a lone nitrogen adatom on otherwise adsorbate-free β-Si3N4(0001) was studied in r2SCAN+rVV10 (remark: a lower site may have been missed; the surface is metastable, as it has a lower form), where its shortest adatom–Si bond length at the saddle point of the hop with the lowest activation energy equals 1.81 Å, its saddle-point height over the outermost atom of the clean surface, lowest-energy hopping path equals 0.90 Å, its Bader charge at the saddle point of the lowest-barrier hop equals -0.73 e and its abs(ms) of the adatom from Hirshfeld partitioning, saddle point of the lowest-barrier hop equals 1.36 μ_B.